Calculations on a lone Mn adatom on TiN(111) with O filling all the sites that the next N layer would occupy with rev-vdW-DF2 (remark: the same calculation in r2SCAN+rVV10 missed its lab check on metal adatoms; an idealized termination) yield an Ead, free-atom reference (negative for exothermic adsorption) of -2.659 eV.
Calculations on an adsorbed Zn monomer on ML 1T-HfS₂ with r2SCAN+rVV10 (remark: this method missed its lab check on metal adatoms) yield an Ead, free-atom reference (negative for exothermic adsorption) of -0.182 eV.
With r2SCAN+rVV10, we obtain for an individual Ag adatom on top of the second pseudomorphic Ag layer on Mo(110) (remark: this method missed its lab check on metal adatoms; the added element's arrangement is assumed) an Ead, free-atom reference (negative for exothermic adsorption) of -2.602 eV.
With GGA-PBEsol, we obtain for an adsorbed Ge monomer on ML 1T-SnS₂ (remark: not checked against measurements) an Ead, free-atom reference (negative for exothermic adsorption) of -3.112 eV.
Calculations on an individual V atom on the (100) surface of Ni with r2SCAN+rVV10 (remark: this method missed its lab check on metal adatoms; functionals disagree on its spin) yield an Ead, free-atom reference (negative for exothermic adsorption) of -4.314 eV.
With GGA-PBEsol, we obtain for an individual Os atom on the (101̄0) surface of Ru (remark: the same calculation in r2SCAN+rVV10 missed its lab check on metal adatoms; functionals disagree on its spin) an Ead, free-atom reference (negative for exothermic adsorption) of -7.793 eV.
Calculations on a single Os adatom on bare InP(110) with rev-vdW-DF2 (remark: the same calculation in r2SCAN+rVV10 missed its lab check on metal adatoms; a lower site may have been missed; the adatom is metastable, as it's lower once it enters or rearranges the surface) yield an Ead, free-atom reference (negative for exothermic adsorption) of -4.522 eV.
Calculations on a single S adatom on Mg(0001) with GGA-PBEsol (remark: not checked against measurements) yield an Ead, free-atom reference (negative for exothermic adsorption) of -5.516 eV.
Calculations on an isolated Mo adatom on monolayer WS₂ under 3% biaxial tensile strain with r2SCAN+rVV10 (remark: this method missed its lab check on metal adatoms; the adatom is metastable, as it's lower once it enters or rearranges the surface) yield an Ead, free-atom reference (negative for exothermic adsorption) of -1.756 eV.
Calculations on a single Ge adatom on Pt(111) with r2SCAN+rVV10 (remark: not checked against measurements; the program warned about an electronic state) yield an Ead, free-atom reference (negative for exothermic adsorption) of -5.786 eV.
Calculations on a single cobalt adatom on iridium (111) subjected to 3% in-plane biaxial compression with r2SCAN+rVV10 (remark: this method missed its lab check on metal adatoms) yield an Ead, free-atom reference (negative for exothermic adsorption) of -3.941 eV.
Calculations on a single Ti adatom on monolayer h-BN with r2SCAN+rVV10 (remark: this method missed its lab check on metal adatoms) yield an Ead, free-atom reference (negative for exothermic adsorption) of -0.829 eV.
With r2SCAN+rVV10, we obtain for an isolated Ti atom on the clean (101) surface of anatase-phase TiO₂ (remark: this method missed its lab check on metal adatoms; the adatom is metastable, as it's lower once it enters or rearranges the surface) an Ead, free-atom reference (negative for exothermic adsorption) of -5.418 eV.
Calculations on V adatom on adsorbate-free, siloxane-terminated α-quartz SiO₂(0001), single-adatom limit with r2SCAN+rVV10 (remark: this method missed its lab check on metal adatoms) yield an Ead, free-atom reference (negative for exothermic adsorption) of -0.377 eV.
With RPBE, we obtain for a single Cu adatom on Al(111) with Zr in a quarter of its top layer (remark: the same calculation in r2SCAN+rVV10 missed its lab check on metal adatoms; the adatom is metastable, as it's lower once it enters or rearranges the surface; the added element's arrangement is assumed) an Ead, free-atom reference (negative for exothermic adsorption) of -2.338 eV.
Calculations on an isolated titanium adatom on the (100) surface of copper subjected to 3% tensile biaxial strain with GGA-PBEsol (remark: the same calculation in r2SCAN+rVV10 missed its lab check on metal adatoms) yield an Ead, free-atom reference (negative for exothermic adsorption) of -4.216 eV.